Calculated properties

Within DFT (PBE), ordered Al0.75Ga0.25Bi (P-43m, No. 215) ((001) biaxial strain, ε = -1%) is found to have a total energy per atom referenced to zero strain of 1.134 meV/atom and a mean in-plane stress (negative in compression) of -0.581 GPa.
K4Cl3Br (R-3m) (+3% biaxial strain in the (0001) plane) was studied in PET-MAD-S 1.6 (machine-learned potential), where its total energy per atom referenced to zero strain equals 4.676 meV/atom and its mean in-plane stress (negative in compression) equals 0.719 GPa.
Within PET-MAD-S 1.6 (machine-learned potential), ordered Sc0.25Ga0.25Al0.5N (P3m1, No. 156) ((0001) biaxial strain, ε = +1.5%) is found to have a total energy per atom referenced to zero strain of 5.794 meV/atom and a mean in-plane stress (negative in compression) of 5.191 GPa.
Hg4Zn4S7Se (P3m1) (-4.5% uniaxial strain along [0001], other dimensions held) was studied in PW91 (remark: doubtful: it includes the strain energy of another functional's geometry), where its total energy per atom referenced to zero strain equals 16.35 meV/atom.
Within DFT (PBEsol), ordered Ba0.5Sr0.5CaSn (Pmn21, No. 31) (shear strain of +1.8% between the [001] and [100] directions) is found to have a total energy per atom referenced to zero strain of 0.909 meV/atom and a shearing stress of 0.459 GPa.
Within PET-OMat-S (machine-learned potential), GaAlO3 (R3, No. 146) ((0001) biaxial strain, ε = +1%) is found to have a total energy per atom referenced to zero strain of 2.721 meV/atom and a mean in-plane stress (negative in compression) of 4.412 GPa.
Within PET-OMat-S (machine-learned potential), NaH2AlCO5 (Imma, No. 74) (under uniaxial strain of +1% in the [001] direction) is found to have a total energy per atom referenced to zero strain of 0.176 meV/atom and a longitudinal stress in uniaxial tension (+) or compression (−) of 0.584 GPa.
Mg10TlIn (C2) (-2.4% biaxial strain in the (001) plane) was studied in PET-MAD-S 1.6 (machine-learned potential), where its total energy per atom referenced to zero strain equals 5.563 meV/atom and its mean in-plane stress (negative in compression) equals -1.631 GPa.
Within DFT (PBE), AlBN2 (P3m1) (-4.5% biaxial strain in the (0001) plane, other dimensions held) is found to have a total energy per atom referenced to zero strain of 68.82 meV/atom and a mean in-plane stress (negative in compression) of -31.71 GPa.
Al3As2Sb (Imm2, No. 44) ((001) biaxial strain, ε = -2%) was studied in SevenNet-l3i5 (machine-learned potential), where its total energy per atom referenced to zero strain equals 5.396 meV/atom and its mean in-plane stress (negative in compression) equals -1.662 GPa.
Within DFT (PBEsol), BaSr2O3 (P-3m1) (-2% uniaxial strain along [0001]) is found to have a total energy per atom referenced to zero strain of 2.820 meV/atom and a longitudinal stress in uniaxial tension (+) or compression (−) of -2.333 GPa.
Within PET-OMAD-S (machine-learned potential), orthorhombic zinc germanium nitride (Pna21, No. 33) ((001) biaxial strain, ε = -1.5%) is found to have a total energy per atom referenced to zero strain of 6.415 meV/atom and a mean in-plane stress (negative in compression) of -6.169 GPa.
BaB2ZrO6 (R-3, No. 148) ((0001) biaxial strain, ε = -2%) was studied in DFT (PBEsol), where its total energy per atom referenced to zero strain equals 6.311 meV/atom and its mean in-plane stress (negative in compression) equals -3.692 GPa.
YRu3Si2 (P6/mmm) (-3% biaxial strain in the (10-10) plane) was studied in PET-MAD-S 1.6 (machine-learned potential), where its total energy per atom referenced to zero strain equals 30.36 meV/atom and its mean in-plane stress (negative in compression) equals -9.875 GPa.
Si2GeO6 (C222) (-2% uniaxial strain along [100]) was studied in rigid-ion Morse (force field), where its total energy per atom referenced to zero strain equals 2.232 meV/atom and its longitudinal stress in uniaxial tension (+) or compression (−) equals -2.375 GPa.
Within MACE-MPA-0 (machine-learned potential), Al3V3N8 (P-6, No. 174) (under uniaxial strain of +0.8% in the [1-100] direction) is found to have a total energy per atom referenced to zero strain of 0.249 meV/atom and a longitudinal stress in uniaxial tension (+) or compression (−) of 0.809 GPa.